Computed values

- FeB-type TiSi (space group Pnma): r2SCAN+rVV10 E_form -0.82 eV atom⁻¹; vs lab value: formation enthalpy -39.2 kcal/mol (orthorhombic)
- Sc5La3O12 (space group Ia-3d): HSE06 atomic volume 14.2 Å³ per atom
- V3CaO8 (space group C2/m): r2SCAN+U bulk modulus 70 GPa
- Ir16CoHf15La8 (space group P-4m2): r2SCAN shear modulus G 27 GPa, E 76 GPa
- CaTiB2O6 (space group R-3): TASK calculated Eg,dir^TASK − Eg,fund^TASK 0.00 eV
- AgHf2N (space group P63/mmc), neutral N vacancy (VN), N-rich: r2SCAN formation enthalpy 4.43 eV
- ZrHf2N2 (space group R-3m), F at an interstitial site (F_{i}): r2SCAN binding energy of an extra fluorine atom to the host lattice 3.49 eV, volume occupied by a single inserted F atom 7.1 Å3, M_tot(host cell + one F atom) − M_tot(host cell) 0.00 μ_B
- orthorhombic CrPrO3, (101) surface, against: Si: r2SCAN+rVV10 (remark: 4f levels left out) E_vac − E_VBM (semilocal DFT) 3.12 eV, EA (semi-local DFT) 0.65 eV
- Al11Mn4 (space group P-1), (10-1) surface: r2SCAN γ_surf 1.41 J/m2
- TiZrAs (space group Pnma): r2SCAN+rVV10 (remark: the magnetic order is undecided) net spin moment 0.00 μB per atom
- CuNi2Y2 (space group Immm), (112) surface, no spin: PBEsol γ_surf 1.41 J/m2
- NiBaF6 (space group R-3m): r2SCAN E_form -2.78 eV atom⁻¹
- Co3P (space group I-4), (110) surface: r2SCAN γ_surf 1.40 J/m2
- Ca4Ti4O11 (space group P1), (11-2) surface: r2SCAN+rVV10 γ_surf 1.37 J/m2
- AuK3I6 (space group P21/c): r2SCAN+rVV10 shear modulus G 4 GPa, E 11 GPa
- TaScN2 (space group P63/mmc), O at an interstitial site (O_{i}): r2SCAN binding energy of an extra oxygen atom to the host lattice -0.05 eV, volume occupied by a single inserted O atom 10.5 Å3, M_tot(host cell + one O atom) − M_tot(host cell) 0.00 μ_B